Pca2₁ ZrO2 with 12.5% Lu on cation sites, compensated by vacancies on 3.12% of O sites, zero stress, single Zr28Lu4O62 SQS, homogeneous polarization switching via the tetragonal phase by r²SCAN (remark: not checked against measurements) => ferroelectric switching barrier 10.9 meV per formula unit, energy difference between the reversed and initial states at fixed dopant positions 1.8 meV per formula unit, Ps along c (ΔP/2) 36.2 μC/cm2
Y:ZrO2 (polar Pca2_1, 12.5% cation substitution, adjacent cation planes ⊥ a filled in sequence, compensating vacancies on 3.12% of O sites), unstressed, Zr28Y4O62 simulation cell, uniform polarization switching through a tetragonal intermediate structure by HSE06 on r2SCAN+rVV10 geometries (remark: not checked against measurements; the polar phase is strongly distorted; includes an atom's hop to another site) => ferroelectric switching barrier 14.4 meV per formula unit
wurtzite Al0.67Sc0.33N with 2.08% Mg and 2.08% Ti on the cation sublattice, unstressed, one Al30Sc16TiMgN48 SQS, uniform polarity inversion across the flat-layer hexagonal state by r2SCAN+rVV10 (remark: not checked against measurements) => ferroelectric switching barrier 67.9 meV per formula unit, energy difference between the reversed and initial states at fixed dopant positions 6.0 meV per formula unit, Ps along c (ΔP/2) 108.2 μC/cm2
polar orthorhombic (Pca21) HfO2, (111) film at +1% biaxial strain, uniform polarization reversal with oxygen crossing the cation planes, through Pbcm by r²SCAN (remark: not checked against measurements) => ferroelectric switching barrier 190.9 meV per formula unit, Ps along c (ΔP/2) 70.8 μC/cm2
Pca2₁ HfO2 with 3.12% Mg on cation sites, compensated by vacancies on 1.56% of O sites, ε = -3% (biaxial), (001) film, Hf31MgO63 SQS supercell, uniform P reversal along the tetragonal-mediated path by r²SCAN (remark: not checked against measurements) => ferroelectric switching barrier 75.5 meV per formula unit, energy difference between the reversed and initial states at fixed dopant positions 13.1 meV per formula unit, Ps along c (ΔP/2) 57.7 μC/cm2
polar orthorhombic (Pca21) HfO2 with Y on 6.25% of the cation sites and F on 3.12% of the anion sites, stress-free, one quasi-random Hf30Y2O62F2 cell, uniform polarization reversal through the tetragonal structure by r²SCAN (remark: not checked against measurements; the tetragonal structure is distorted) => ferroelectric switching barrier 78.2 meV per formula unit, energy difference between the reversed and initial states at fixed dopant positions 11.4 meV per formula unit, Ps along c (ΔP/2) 48.4 μC/cm2
polar orthorhombic (Pca21) ZrO2 with Y on 12.5% of the cation sites and Ta on 12.5% of the cation sites, stress-free, one quasi-random Zr24Y4Ta4O64 cell, uniform polarization reversal with oxygen crossing the cation planes, through Pbcm by r²SCAN (remark: not checked against measurements) => ferroelectric switching barrier 135.7 meV per formula unit, energy difference between the reversed and initial states at fixed dopant positions 0.1 meV per formula unit, Ps along c (ΔP/2) 69.0 μC/cm2
Pca2₁ Hf0.5Zr0.5O2 with 6.25% Gd on cation sites, compensated by vacancies on 1.56% of O sites, ε = -1% (biaxial), (001) film, Hf15Zr15Gd2O63 SQS supercell, uniform P reversal along the tetragonal-mediated path by LDA (remark: not checked against measurements) => ferroelectric switching barrier 38.9 meV per formula unit, energy difference between the reversed and initial states at fixed dopant positions 20.2 meV per formula unit, Ps along c (ΔP/2) 53.0 μC/cm2
wurtzite AlN with Mg on 16.7% of the cation sites and Ta on 8.33% of the cation sites, (0001) film at +3% biaxial strain, one quasi-random Al36Mg8Ta4N48 cell, uniform polarization reversal through the layered hexagonal structure by PBEsol (remark: not checked against measurements) => ferroelectric switching barrier 94.9 meV per formula unit, energy difference between the reversed and initial states at fixed dopant positions 5.8 meV per formula unit, Ps along c (ΔP/2) 108.3 μC/cm2
wurtzite AlN with In on 33.3% of the cation sites, (0001) film at -1% biaxial strain, one quasi-random Al32In16N48 cell, lowest unconstrained path found for polarization reversal in 48 formula units by PBEsol (remark: not checked against measurements) => ferroelectric switching barrier 96.1 meV per formula unit
In-doped wurtzite AlN with In on 16.7% of cation sites, (0001) film, εxx = εyy = 0%, single SQS cell (Al40In8N48), lowest unconstrained switching pathway found, 48 f.u. switched by r²SCAN (remark: not checked against measurements) => ferroelectric switching barrier 98.8 meV per formula unit
wurtzite GaN with 25% Ca and 25% Hf on the cation sublattice, unstressed, one Ga24Ca12Hf12N48 SQS, uniform polarity inversion across the flat-layer hexagonal state by r2SCAN+rVV10 (remark: not checked against measurements) => ferroelectric switching barrier 128.3 meV per formula unit, energy difference between the reversed and initial states at fixed dopant positions -4.9 meV per formula unit, Ps along c (ΔP/2) 98.8 μC/cm2